First-principles data

| Compound | Space group | System | Method | Remark | Result |
|---|---|---|---|---|---|
| Ru₂VZr | P4/mmm | - | optB88-vdW | - | density of electronic states g(E) within roughly 0.2 eV on either side of the Fermi level 1.260 states/eV per atom; average Fermi velocity 2.224 10⁵ m/s |
| Co₂N | Pnnm | +1.8% shear strain between [001] and [100] | DFT (LDA) | - | density of electronic states g(E) within roughly 0.2 eV on either side of the Fermi level 0.856 states/eV per atom; strain-induced change in total energy 1.042 meV/atom; τ 2.152 GPa |
| CuPdAs | P4/nmm | - | DFT (LDA) | - | density of electronic states g(E) within roughly 0.2 eV on either side of the Fermi level 0.437 states/eV per atom |
| SnCoFeCr | F-43m | - | DFT-r2SCAN | doubtful: the cells may be in different spin or electronic states, so their differences needn't come from the stated change | density of electronic states g(E) within roughly 0.2 eV on either side of the Fermi level 0.845 states/eV per atom; average Fermi velocity 3.212 10⁵ m/s; maximum atom-resolved spin moment 3.390 μB |
| ZnAu₂Sr | R-3m | on the lattice of SrRh2Zn | HSE03+SOC | - | density of electronic states g(E) within roughly 0.2 eV on either side of the Fermi level 0.366 states/eV per atom; average Fermi velocity 8.017 10⁵ m/s |
| Ga₃La | Pmmn | - | rev-vdW-DF2 | - | density of electronic states g(E) within roughly 0.2 eV on either side of the Fermi level 0.279 states/eV per atom |
| Pt₅Mg | Cmmm | - | DFT-PBEsol | - | density of electronic states g(E) within roughly 0.2 eV on either side of the Fermi level 0.800 states/eV per atom |
| ordered PbGe₀.₅Si₃.₅ | Imm2 | on the lattice of Sn2GeSi7 | DFT-r2SCAN | - | density of electronic states g(E) within roughly 0.2 eV on either side of the Fermi level 0.042 states/eV per atom |
| In₃AsS₂ | Immm | - | DFT-r2SCAN | - | density of electronic states g(E) within roughly 0.2 eV on either side of the Fermi level 0.253 states/eV per atom |
| Mo₂N | P-31m | - | TM | doubtful | density of electronic states g(E) within roughly 0.2 eV on either side of the Fermi level 0.627 states/eV per atom |
| Mn₈N | Fm-3m | - | HISS | - | density of electronic states g(E) within roughly 0.2 eV on either side of the Fermi level 0.423 states/eV per atom; spin polarization near EF -50.15 %; maximum atom-resolved spin moment 4.537 μB |
| Ti5Ag3 | P-4m2 | - | DFT-HSE06 | - | density of electronic states g(E) within roughly 0.2 eV on either side of the Fermi level 0.494 states/eV per atom; spin polarization near EF 27.83 %; maximum atom-resolved spin moment 1.335 μB |
| Sc₂GaBP₄ | Pm | - | LAK | - | density of electronic states g(E) within roughly 0.2 eV on either side of the Fermi level 0.149 states/eV per atom |
| AuWZr₂ | Fm-3m | - | MS-B86bl | - | density of electronic states g(E) within roughly 0.2 eV on either side of the Fermi level 0.768 states/eV per atom; average Fermi velocity 4.094 10⁵ m/s |
| InAgAuY | F-43m | - | DFT-PBEsol | - | density of electronic states g(E) within roughly 0.2 eV on either side of the Fermi level 0.364 states/eV per atom; average Fermi velocity 7.479 10⁵ m/s; Hill shear modulus 27.83 GPa; polycrystalline Young's modulus (Hill) 76.33 GPa; c11 116.7 GPa; c12 90.14 GPa |
| AlB2-type YSi₂ | - | +3.6% shear strain between [0001] and [1-100] | DFT (LDA) | - | density of electronic states g(E) within roughly 0.2 eV on either side of the Fermi level 0.581 states/eV per atom; average Fermi velocity 6.975 10⁵ m/s |